{"compound": "aqueous cleavage of the Si-O bond of Si(CH=CH2)(CH3)2-OSiH3 (a cluster model of a silylated oxide or low-k film) by water", "system": "3 further explicit waters, in pure water, direct path with no adduct", "method": "ωB97M-V/SMD//B3LYP-D4", "remark": "this method missed its lab check", "electronic complexation energy (reactant complex minus separated reactants) [kJ/mol]": -26.9, "electronic energy of the transition state relative to the separated reactants (Si-O forms, Si-O breaks and 4 H transfers) [kJ/mol]": 88.5, "electronic energy of the product complex relative to the isolated reactants [kJ/mol]": -17.8}
{"compound": "elementary step MoOCl* → MoO* + Cl* on the Si-terminated (110) surface of Mo3Si at a preadsorbed Si coverage of 14.8 nm⁻²", "system": "1.35 nm² cell", "method": "harmonic transition-state theory on rev-vdW-DF2", "remark": "this method missed its lab check on clean surfaces' barriers; the surface itself rearranges; an adsorbed state may be short-lived; the layer rearranges into a higher form than its reference, and a lower one may exist; the layer has a lower arrangement that the search missed", "log10 of the site-normalized backward rate constant in s⁻¹ at unit coverages, 300 °C": 9.9}
{"compound": "HfO2", "space_group": "P42/nmc", "system": "Ir on Hf's site", "method": "HSE06", "remark": "this charge state isn't settled", "nearest-neighbour Ir–O distance, charge state -3 [Å]": 2.01, "Δr(Ir) from the lattice site, q = -3 [Å]": 1.21}
{"compound": "Al(N(CH3)2)I2 adsorbed on Al/Cu-terminated θ-CuAl2(101)", "method": "rev-vdW-DF2", "change in zero-point energy upon adsorption [eV]": 0.02, "sum of net atomic Bader charges over the adsorbate [e]": -0.26, "work function change upon adsorption at one adsorbate per 1.41 nm² [eV]": 0.10, "highest unscaled harmonic adsorbate frequency ω_max [cm^-1]": 3011}
{"compound": "β-gallium oxide", "space_group": "C2/m, No. 12", "system": "C_O–V_O complex, on the O site with 3 Ga neighbours at a mean 1.91 Å and the O site with 4 Ga neighbours at a mean 2.01 Å, net spin 0 μB at charge +2 and 1 μB at charge +1, in a metastable form at charge +2", "method": "HSE06 + one-dimensional multiphonon theory", "remark": "one charge is never the lowest (negative U); the host also self-traps holes; the repulsion is overstated; such values missed their lab check badly, and real capture can be far faster", "direct non-radiative multiphonon capture cross-section for holes at 300 K, defect initially in charge state +1 [cm²]": 6.4e-24, "direct non-radiative multiphonon capture cross-section for holes at 450 K, defect initially in charge state +1 [cm²]": 7.3e-23, "direct multiphonon rate coefficient for hole capture at T = 300 K into the defect with initial charge q = +1 [cm³/s]": 3.9e-17, "thermal activation energy of σp near 300 K, hole capture by the defect in charge state +1 [eV]": 0.16}
{"compound": "H-terminated Si(100)-(2×1) (one H per dimer atom)", "system": "band of the antisymmetric C-H stretch of CH3 bonded to O (6 modes per cell) at the reacting site after the step Si-H* + Hf(OMe)4 → Si-Hf(OMe)3* + MeOH, 1.2 nm² cell", "method": "rev-vdW-DF2", "remark": "the product may have lower forms", "average interatomic distance in the bonds that stretch [Å]": 1.104}
{"compound": "α-quartz SiO2(0001) with 9.7 geminal silanols per nm², then OH replaced by Cl at 9.7 per nm²", "system": "recoil ejection of OSiCl3 from the surface, kick along the outward normal to the group OSiCl3 as a whole, which has 1 O-Si bond to the surface and whose O lies 2.95 Å below the highest atom, 1.44 nm² cell at 0 K", "method": "r2SCAN", "pre-kick O-Si surface-attachment bond length [Å]": 1.62, "O-Si bond length within the group before the kick [Å]": 1.60, "average length of the Cl-Si bonds within the group before the kick [Å]": 2.01, "pre-recoil total Bader charge of the fragment [e]": -0.82, "atoms-in-molecules (AIM) charge on the kicked O before the impulse [e]": -1.62, "mean Bader charge on the bonded Si neighbors before the kick [e]": 3.24}
{"compound": "Sn(NMe2)4 adsorbed on hydroxylated bixbyite In2O3(111), with 3.4 bridging OH per nm²", "system": "coverage 0.56 per nm², intact", "method": "rev-vdW-DF2//r2SCAN+rVV10", "remark": "not checked against measurements; a bond of the surface opens", "adsorption energy E_ads (negative = exothermic) [eV]": -1.60}
{"compound": "structural model 3 of SiO2 on (001)-oriented Si", "system": "O atom (bonded to 2 Si at 1.61 Å with an angle of 140°; 3.6 Å from the defect's centre; 3.0 Å into the amorphous SiO2 from the interface) at a Si dangling bond (backed by three Si, a centre of the Pb family) with added SH (charge 0; 0.3 Å into the amorphous SiO2 from the interface) in a stack", "method": "PBEsol ΔSCF on HSE06 geometries", "remark": "atoms' shifts narrowly missed their lab check; one small model of the interface", "defect-induced shift in the O 1s binding energy of the same atom [eV]": -0.17, "O 1s binding-energy shift excluding final-state screening, vs. the same atom with no defect [eV]": -0.09, "final-state (screening) contribution to the O 1s binding energy shift relative to the same atom in the defect-free structure [eV]": -0.08}
{"compound": "4H-SiC", "space_group": "P63mc", "system": "vacancy of Si next to interstitial F, 4H polytype, charge -2, Cs symmetry, atom: the defect's F, with 1 C as neighbours", "method": "r2SCAN", "largest principal self-force constant with all other atoms frozen [eV/Å²]": 30.1, "middle eigenvalue of the on-site force-constant matrix with all other atoms held fixed [eV/Å²]": 4.18, "on-site IFC (softest axis, other atoms fixed) [eV/Å²]": 2.79}
{"compound": "Ti atom inserted into amorphous LaAlO3", "system": "charge +2, Fermi level at mid-gap, mean over cells' lowest sites", "method": "HSE06 on r2SCAN geometries", "remark": "not checked against measurements; a learned potential made the glass", "insertion energy relative to an isolated Ti atom [eV]": -6.33}
{"compound": "gaseous GaH2(OMe)", "system": "name: dihydrido(methoxo)gallium", "method": "binary-encounter-Bethe (BEB) theory on Hartree-Fock orbitals with an ωB97M-V threshold", "remark": "this method missed its lab check", "total electron-impact ionization cross section at the peak [Å²]": 8.03}
{"compound": "substrate-free Hf0.5Zr0.5O2 film 6 cation layers thick, cut parallel to the (100) plane of the antipolar Pbca crystal", "system": "indexed on a 10.0 × 5.2 × 5.1 Å cell, Hf and Zr in alternate planes, with 1 NH3 taken up on each face per 27 Å² cell", "method": "one-shot HSE06 on r2SCAN+rVV10 orbitals and geometries", "remark": "not checked against measurements; the bare film is only metastable; sensitive to the arrangement of H", "ionisation energy minus that of the adsorbate-free film (taken from the bulk valence band edge, mean of both sides) [eV]": -2.06}
{"compound": "amorphous In-Ga-Zn oxide (In:Ga:Zn = 2:3:1)", "system": "O atom (bonded to 2 Ga and 1 Zn; 3.10 Å from the defect) at an O vacancy with one H 3.0 Å away (charge -1; as H on metal; the missing O was bonded to 2 Ga and 1 Zn; the metals nearest to the vacant site are Zn at 1.8 Å, In at 2.0 Å, In at 2.5 Å, Ga at 3.3 Å and Ga at 3.5 Å)", "method": "r2SCAN", "remark": "such values missed their lab check; a learned potential made the glass; metals trap two of the electrons, and in HSE06 such forms are almost never as stable as charge +1; includes a lasting rearrangement of the glass", "NQCC C_Q for ¹⁷O [MHz]": 5.47, "asymmetry parameter η of the electric field gradient tensor": 0.53}
{"compound": "bare RuO2(110)", "system": "ordered monolayer of the phosphonic acid C8H19O3P (R-PO(OH)2 → RPO3H* + H*, R = octyl, H* on a surface anion)", "method": "BEEF-vdW on rev-vdW-DF2 geometries", "remark": "not checked against measurements; r2SCAN+rVV10's magnetism here may be an artefact; a small difference, which magnifies errors; at one density or more, without spin, though the layer may be magnetic", "ΔE per added molecule (2.55 → 3.40 molecules/nm², ΔE < 0 favorable) [eV]": -1.2}
{"compound": "the aqueous cleavage of the Si-C bond of SiF3-CH2CH2SiH3 (a cluster model of SiC or SiCO) by acid hydrolysis with H3O⁺", "system": "3 further explicit waters, etchant at 1 mol/L, associative path", "method": "PBE0-D3(BJ)/SMD//B3LYP-D4", "remark": "this method missed its lab check; probably too high, as the hydronium must stay beside the bond", "Gibbs energy change ΔG for forming the prereaction complex from the separated reactants at 25 °C [kJ/mol]": 36.9, "free energy of the adduct intermediate relative to the isolated reactants at 25 °C [kJ/mol]": 67.1, "Gibbs energy of the second transition state relative to the separated reactants (Si-O forms, Si-C breaks and 2 H transfers, 25 °C) [kJ/mol]": 175.3, "G_rel of the product complex (25 °C, reference: infinitely separated reactants) [kJ/mol]": -33.2}
{"compound": "hydroxyl-terminated α-Al2O3(0001) (15.3 μ-OH/nm²)", "system": "band of the Hf-Cl stretch of Cl bonded to Hf (one mode per cell) at the reacting site before the step O-H* + (O)2HfCl2* → (O)3HfCl* + HCl (earlier: HfCl4 binds at O-H and loses Cl as HCl, then the grafted group loses Cl as HCl to another O-H), 1.4 nm² cell", "method": "rev-vdW-DF2", "remark": "not checked against measurements; less sure, as it couples to atoms that were held", "absolute IR intensity A per cell (E-field perpendicular to the surface) [km/mol]": 15}
{"compound": "the aqueous cleavage of the Si-Si bond of SiH-Si under the dimer of a nine-atom cage cut from Si(100) and capped with H (a cluster model of silicon) by HF2⁻", "system": "3 further explicit waters, etchant at 1 mol/L, associative path", "method": "ωB97M-V/C-PCM//B3LYP-D4", "remark": "this method missed its lab check; the change with temperature is unreliable", "log₁₀(k_TST/s⁻¹) per bond (80 °C, [etchant] = 1 M)": -4.5}
{"compound": "Hf at an Ta site in a-Ta75Si25", "system": "mean over sites", "method": "r2SCAN", "remark": "not checked against measurements; a learned potential made the glass", "E_f of the substitutional defect relative to bulk Hf and bulk Ta [eV]": 0.30}
{"compound": "amorphous InGaO_x (In/Ga = 1/1)", "system": "O atom (of a hydroxyl; neighbours Ga at 2.15 Å (which has 5 O), In at 2.16 Å (5 O), In at 2.35 Å (6 O); H at 0.979 Å; 0.98 Å from the defect) at interstitial H (charge +1; as a hydroxyl; nearest metals Ga at 2.5 Å, In at 2.6 Å, In at 2.9 Å, Ga at 3.1 Å and Ga at 3.2 Å)", "method": "r2SCAN ΔSCF", "remark": "a learned potential made the glass; without the cell's charged background, about 0.2 eV higher per unit of positive charge", "EB(O 1s) − ⟨EB(O 1s, defect-free film)⟩ [eV]": 1.35}
{"compound": "rhodium", "space_group": "Fm-3m, No. 225", "system": "solute element In at the (111)-oriented free surface, unreconstructed, with the B step (close-packed, with a triangular microfacet), on the vicinal (332) surface with terraces 12.3 Å wide, one In per 8.0 Å of step, with In as an adatom on the terrace, in an hcp hollow", "method": "PBEsol", "vertical distance above the unrelaxed terrace plane [Å]": 2.14, "shortest In-Rh interatomic distance [Å]": 2.70}
{"compound": "the aqueous cleavage of the Si-N bond of SiF3-NHSiF3 (a cluster model of silicon nitride) by H3PO4", "system": "3 further explicit waters, etchant at 1 mol/L, associative path", "method": "LC-ωPBE-D3(BJ)/SMD//B3LYP-D4", "remark": "this method missed its lab check", "free energy of adduct intermediate IM3 with respect to the isolated reactants at 25 °C [kJ/mol]": -18.5, "free-energy change at 25 °C on going from the separated reactants to the fourth transition state (in which Si–N breaks and H is transferred) [kJ/mol]": -1.5, "G_rel of the product complex (25 °C, reference: infinitely separated reactants) [kJ/mol]": -15.8}
{"compound": "Ni adatom, S side, on free-standing monolayer Janus 2H-MoSSe", "method": "rev-vdW-DF2", "remark": "such values missed their lab check", "transition level ε(0/+1) measured from the VBM [eV]": -0.12, "donor ionization energy (0/+1) [eV]": 1.74, "(+1/0) charge transition level relative to the vacuum level [eV]": -5.99}
{"compound": "an extra Ga atom in amorphous W64B20N16", "system": "relaxed from the largest voids, mean over sites", "method": "PBEsol on r2SCAN geometries", "remark": "not checked against measurements; a learned potential made the glass; the glass settled further at some sites", "E_sol vs. bulk Ga [eV]": 0.38}